Simulation summary

With r²SCAN+D3(BJ), we obtain for BrOTl (Pmmn, no. 59) (on the lattice of TlOCl) a mean distance to the closest neighbouring atom of 2.377 angstrom and a mean distance between the bromine site and the 2 closest atoms of 2.698 angstrom.

Calculations on 9R-BaGeO3 with HSE06 yield a calculated density of 6.591 g/cm³, a mean distance to the closest neighbouring atom of 2.090 angstrom, a unit cell dimension a of 5.671 angstrom, a lattice constant c of 21.00 angstrom and a mean distance between the germanium site and the 6 closest atoms of 1.913 angstrom. Experiment gives BaGeO3 (hexagonal) a density of 4.73 g/cm³.

Calculations on Al2BaHfO6 (R32, no. 155) with RPA@r²SCAN yield an E_form of -3.18 eV/atom.

With HSE06, we obtain for Ag3Al4Co2In (Amm2, no. 38) a density of states within about 0.2 eV of the Fermi energy of 0.209 states/eV per atom, a spin polarization near EF of 2.83 % and a highest spin magnetic moment among all atomic sites of 1.008 Bohr magnetons.

Calculations on Ga2NbO8Ta (Cmmm, no. 65) (at 6 GPa) with r2SCAN yield a bulk modulus B of 250 GPa.

With PET-MAD-S 1.6 (machine-learned potential), we obtain for Hf2Ir4MgZn (I4/mmm, no. 139) a bulk modulus B of 192 GPa.

With r2SCAN, we obtain for C3Hf2Ta2 (C2/m, no. 12) a unit cell dimension a of 10.81 angstrom, a b-axis lattice constant of 3.224 angstrom, a lattice constant c of 5.484 angstrom, a calculated density of 13.50 g/cm³, a mean distance to the closest neighbouring atom of 2.192 angstrom and a conventional unit-cell parameter β of 103.7 deg.

With rVV10, we obtain for Ne (P63/mmc, no. 194) (remark: doubtful: two programs disagree under rVV10) a hole conductivity effective mass (directional harmonic mean) of 6.059 m_e.

Calculations on LaMnP2 (R-3m, no. 166) with PET-OMat-S (machine-learned potential) yield a bulk modulus B of 122 GPa.

With RPA@r²SCAN, we obtain for Pd2BiTe (P-6m2) an E_form of -0.36 eV/atom.

With PBEsol, we obtain for AlCo6Mg5 (Immm, no. 71) (remark: without LO-TO splitting) a top zone-centre optical mode of 359 cm⁻¹.

Calculations on B4CrMn (P6/mmm, no. 191) with MS-PBEl yield a net magnetization of 0.69 μB/atom.

Calculations on trigonal FeGa2S4 (spins alternating (0001) planes) with LDA yield a highest spin magnetic moment among all atomic sites of 3.038 Bohr magnetons.

Calculations on LaO2TeY (I4mm, no. 107) (-2.4% biaxial strain in the (001) plane, other dimensions held) with r2SCAN yield a hole conductivity effective mass (directional harmonic mean) of 0.466 m_e, a strain energy per atom of 16.97 meV/atom and an average in-plane stress (tensile positive) of -5.737 GPa.

With BEEF-vdW, we obtain for MoPd2Ti3 (P-3m1, no. 164) (at 12 GPa) a theoretical band gap Eg of 0.00 eV.

With PET-OMat-S (machine-learned potential), we obtain for CeInLi2 (P4/mmm, no. 123) (remark: doubtful: it relaxed to a cell whose proportions differ from the given one's by over 8%) an E_form of -0.04 eV/atom.